Calculated properties

Within r²SCAN+D3(BJ), C4H12F4O2Se2Sn2 in #2 (external pressure of 0.5 GPa) is found to have a calculated smallest direct gap of 4.185 eV.
Within PBEsol, MnIr2Zn in Fm-3m (remark: not the ground state) is found to have a formation energy of -0.16 eV/atom.
TaB3 in R-3m was studied in HSE06, where its density of states within about 0.2 eV of the Fermi level equals 0.051 states/eV per atom.
Within r2SCAN, Ba1 H1 Li1 O1 in #129 is found to have a lattice constant a of 3.894 Å, a lattice constant c of 7.663 Å, a density of 4.610 g/cm³ and a mean distance to the nearest neighbour of 2.114 Å.
Co4 Fe3 Pd1 in #6 was studied in PET-OMat-S (machine-learned potential), where its volume equals 11.9 Å³/atom.
Within WC, Pd3 Se2 in #63 is found to have a density of states within about 0.2 eV of the Fermi level of 0.596 states/eV per atom.
Within ωB97X, Br3 C1 F3 Ge1 in #12 is found to have a calculated band gap of 9.82 eV.
Within PBEsol, Ag1 Cu5 Ni2 in #12 is found to have a magnetic moment of 0.02 μB/atom.
Within HISS, C1 O2 in #136 is found to have a calculated band gap of 9.32 eV.
Within r2SCAN, Cl3 Cs1 Pb1 in #221 (constrained to the CsPbBr3 lattice) is found to have an electron effective mass of 0.34 m_e.
Within r2SCAN, W2NiPt in Pmmm is found to have a density of states within about 0.2 eV of the Fermi level of 0.679 states/eV per atom, a mean Fermi velocity of 3.897 10⁵ m/s, a shear modulus (Hill average) of 97.74 GPa, a Young's modulus (Hill average) of 264.3 GPa, a Poisson's ratio (Hill average) of 0.352 and a longitudinal speed of sound in a polycrystal of 4.873 km/s.
Within PET-OMat-S (machine-learned potential), Ag1 Ni2 Sb1 in #123 is found to have a volume of 15.0 Å³/atom.
C4H7BrINS2 in #9 was studied in rVV10, where its lowest optical phonon at the zone centre (negative if imaginary) equals 35.44 cm⁻¹.
Within r2SCAN, Ge1 Ta1 V1 in #139 (remark: doubtful: the cell is unstable against strain in DFT) is found to have a shear modulus (Hill average) of 35.44 GPa, a Young's modulus (Hill average) of 99.38 GPa, an elastic constant C11 of 187.7 GPa, an elastic constant C12 of 184.8 GPa, an elastic constant C13 of 106.8 GPa and an elastic constant C33 of 365.8 GPa.
ZrRuCoAl in F-43m (on the lattice of ZrRuCoGa) was studied in HSEsol, where its magnetic moment equals 0.00 μB/atom.
C6 Hf5 Mo1 in #12 was studied in optB88-vdW, where its density of states within about 0.4 eV of the Fermi level equals 0.295 states/eV per atom.
Al2 Ga1 Sb3 in #156 (P3m1-type order, 33% pairs of dissimilar atoms) was studied in PBEsol, where its energy relative to the P63mc order equals -0.079 meV/atom.
Al6 Mg1 Sc1 in #123 was studied in PBEsol, where its volume equals 17.2 Å³/atom.
rhombohedral S in #148 (-2.25% (11-20) biaxial strain) was studied in rev-vdW-DF2, where its median energy of the optical transitions equals 4.636 eV, its energy relative to the unstrained cell equals 2.612 meV/atom and its mean in-plane stress, positive in tension equals -0.797 GPa.
C4 Ga4 Si1 in #186 (+1.5% (0001) biaxial strain) was studied in r2SCAN, where its electron effective mass equals 0.27 m_e.
Within GW (G0W0 from PBEsol), F3 La1 in #194 (uniaxial strain ε = -1% along [0001]) is found to have a calculated band gap of 10.69 eV. Experiment gives unstrained F3 La1 (P-3c1) a band gap of 9.7 eV.
Within r2SCAN, Bi1 Ca2 O6 Pb1 in #146 (-0.5% (10-10) biaxial strain) is found to have a volume of 14.6 Å³/atom.
Hf3 Se5 Te3 Ti1 in #156 (+2.4% strain along the [1-100] axis, no transverse cell relaxation) was studied in TASK, where its density of states within about 0.4 eV of the Fermi level equals 0.225 states/eV per atom.
Within r2SCAN, Ca1 I6 K2 Pb1 in #225 is found to have a formation energy of -1.51 eV/atom.
Co1 Cu1 Sn3 in #186 was studied in MACE-MPA-0 (machine-learned potential), where its formation energy equals -0.03 eV/atom.
As2 In5 Sb3 in #44 was studied in PET-OMAD-S (machine-learned potential), where its bulk modulus equals 46 GPa.
TiCo6Al6 in Immm was studied in BEEF-vdW, where its calculated band gap equals 0.00 eV.
Cd1 I3 Na1 in #148 was studied in PBEsol, where its calculated band gap equals 2.30 eV.
Ba4CuAgO8 in Cmmm was studied in SevenNet-0 (machine-learned potential), where its volume equals 16.3 Å³/atom.
Within HSE06, Ba5 O1 P2 Se1 in #123 is found to have a volume of 33.6 Å³/atom.
Ta2CrFe in P4/mmm was studied in r2SCAN, where its volume equals 14.5 Å³/atom.
Within r2SCAN, Cs3 Nb1 O4 in #44 is found to have a calculated band gap of 4.02 eV.